{"formula": "amorphous InGaZnO4 generated with a cooling rate of 3 K/ps", "case": "O atom (bonded to 1 In and 2 Ga; 3.23 Å from the defect) at an O vacancy holding one H (charge +1; as H on metal; the missing O was bonded to 2 In and 1 Zn; nearest metals Zn at 1.8 Å, In at 2.1 Å, In at 2.1 Å, Ga at 3.3 Å and Zn at 3.5 Å)", "xc": "LAK on r2SCAN geometries", "remark": "such values missed their lab check; a learned potential made the glass", "¹⁷O quadrupole coupling C_Q (eQV_zz/h) [MHz]": 4.64}
{"formula": "amorphous indium gallium zinc oxide with an atomic ratio of In:Ga:Zn = 2:1:1", "case": "O atom (bonded to 2 In and 1 Ga; to 3 In and 1 Ga without the defect; 2.23 Å from the defect) at an O vacancy (charge +2; the missing O was bonded to 4 In; nearest metals In at 2.1 Å, In at 2.2 Å, In at 2.6 Å, In at 2.9 Å and In at 3.5 Å)", "xc": "HSE06 on r2SCAN geometries", "remark": "such values missed their lab check; a learned potential made the glass", "¹⁷O quadrupole coupling C_Q (eQV_zz/h) [MHz]": 5.58}
{"formula": "amorphous In-Ga-Zn oxide (In:Ga:Zn = 1:2:1)", "case": "O atom (bonded to 1 Ga and 2 Zn; 3.32 Å from the defect) at interstitial H (charge -1; as H on metal; nearest metals Ga at 1.7 Å, In at 2.1 Å, In at 2.4 Å, Zn at 2.8 Å and In at 3.0 Å)", "xc": "HSE06 on r2SCAN geometries", "remark": "such values missed their lab check; a learned potential made the glass; usually not the lowest form at this charge; includes a lasting rearrangement of the glass", "¹⁷O quadrupole coupling C_Q (eQV_zz/h) [MHz]": 5.31}
{"formula": "amorphous InGaO_x (In/Ga = 3/1)", "case": "O atom (bonded to 4 In; 2.51 Å from the defect) at an O vacancy holding two H (charge 0; as two H on metals; the missing O was bonded to 2 In and 2 Ga; nearest metals Ga at 2.1 Å, In at 2.1 Å, Ga at 2.2 Å, In at 2.5 Å and Ga at 3.3 Å)", "xc": "DFT (r2SCAN)", "remark": "such values missed their lab check; a learned potential made the glass", "¹⁷O quadrupole coupling C_Q (eQV_zz/h) [MHz]": 1.11, "quadrupole asymmetry parameter η": 0.84}
{"formula": "amorphous indium gallium zinc oxide with an atomic ratio of In:Ga:Zn = 1:1:2", "case": "O atom (bonded to 2 In and 2 Zn at 1.92 to 2.30 Å), undefected host, quenched structure no. 6", "xc": "DFT (r2SCAN)", "remark": "such values missed their lab check; a learned potential made the glass", "¹⁷O quadrupole coupling C_Q (eQV_zz/h) [MHz]": -2.28, "quadrupole asymmetry parameter η": 0.77}
{"formula": "amorphous indium gallium zinc oxide with an atomic ratio of In:Ga:Zn = 3:1:2", "case": "O atom (bonded to 2 In and 1 Ga; 2.76 Å from the defect) at interstitial H (charge -1; as H on metal; nearest metals Zn at 1.7 Å, Zn at 1.7 Å, In at 3.0 Å, In at 3.2 Å and Ga at 3.3 Å)", "xc": "LAK on r2SCAN geometries", "remark": "such values missed their lab check; a learned potential made the glass; the structure isn't a minimum in HSE06; usually not the lowest form at this charge; includes a lasting rearrangement of the glass", "¹⁷O quadrupole coupling C_Q (eQV_zz/h) [MHz]": 6.17}
{"formula": "amorphous indium gallium zinc oxide with an atomic ratio of In:Ga:Zn = 2:1:3", "case": "O atom (bonded to 3 In and 1 Zn at 2.06 to 2.43 Å), undefected host, quenched structure no. 1", "xc": "r2SCAN with semicore states", "remark": "such values missed their lab check; a learned potential made the glass", "¹⁷O quadrupole coupling C_Q (eQV_zz/h) [MHz]": 5.19}
{"formula": "amorphous In-Ga-Zn oxide (In:Ga:Zn = 4:2:3)", "case": "O atom (bonded to 2 In and 1 Ga; 3.47 Å from the defect) at an O vacancy holding one H (charge +1; as H on metal; the missing O was bonded to 3 In; nearest metals In at 2.1 Å, In at 2.2 Å, In at 2.4 Å, In at 3.1 Å and In at 3.2 Å)", "xc": "HSE06 on r2SCAN geometries", "remark": "such values missed their lab check; a learned potential made the glass", "¹⁷O quadrupole coupling C_Q (eQV_zz/h) [MHz]": 5.20}
{"formula": "amorphous InZnO_x (In/Zn = 1/1)", "case": "O atom (of a hydroxyl; neighbours Zn at 2.14 Å (which has 4 O), In at 2.19 Å (5 O), In at 2.23 Å (6 O); H at 1.022 Å; 1.02 Å from the defect) at interstitial H (charge -1; as a hydroxyl; nearest metals Zn at 2.5 Å, In at 2.6 Å, In at 2.7 Å, Zn at 2.8 Å and In at 2.8 Å)", "xc": "HSE06 on r2SCAN geometries", "remark": "such values missed their lab check; a learned potential made the glass; it may ionize in a larger cell; metals trap two of the electrons, and in HSE06 such forms are almost never as stable as charge +1; includes a lasting rearrangement of the glass", "¹⁷O quadrupole coupling C_Q (eQV_zz/h) [MHz]": -2.64, "quadrupole asymmetry parameter η": 0.89}
{"formula": "amorphous GaZnO_x (Ga/Zn = 1/1)", "case": "O atom (bonded to 1 Ga and 2 Zn; 3.73 Å from the defect) at interstitial H (charge -1; as a hydroxyl; nearest metals Ga at 2.2 Å, Ga at 2.4 Å, Zn at 2.4 Å, Zn at 2.6 Å and Zn at 2.7 Å)", "xc": "DFT (r2SCAN)", "remark": "such values missed their lab check; a learned potential made the glass; metals trap two of the electrons, and in HSE06 such forms are almost never as stable as charge +1; includes a lasting rearrangement of the glass", "¹⁷O quadrupole coupling C_Q (eQV_zz/h) [MHz]": 4.84, "quadrupole asymmetry parameter η": 0.36}
{"formula": "amorphous indium gallium zinc oxide with an atomic ratio of In:Ga:Zn = 5:1:3", "case": "O atom (bonded to 2 In, 1 Ga and 1 Zn; 3.77 Å from the defect) at an O vacancy (charge +2; the missing O was bonded to 3 In and 1 Zn; nearest metals In at 2.3 Å, In at 2.7 Å, Zn at 2.7 Å, In at 2.8 Å and In at 3.4 Å)", "xc": "HSE06 on r2SCAN geometries", "remark": "such values missed their lab check; a learned potential made the glass; includes a lasting rearrangement of the glass", "¹⁷O quadrupole coupling C_Q (eQV_zz/h) [MHz]": 1.63}
{"formula": "amorphous indium gallium zinc oxide with an atomic ratio of In:Ga:Zn = 3:1:1", "case": "O atom (bonded to 3 In and 1 Zn; 3.69 Å from the defect) at an O vacancy holding one H (charge -1; as H on metal; the missing O was bonded to 2 In and 1 Zn; nearest metals In at 1.6 Å, In at 2.1 Å, In at 2.2 Å, Zn at 2.6 Å and Zn at 3.1 Å)", "xc": "LAK on r2SCAN geometries", "remark": "such values missed their lab check; a learned potential made the glass; it may ionize in a larger cell; metals trap two of the electrons, and in HSE06 such forms are almost never as stable as charge +1", "¹⁷O quadrupole coupling C_Q (eQV_zz/h) [MHz]": 2.80}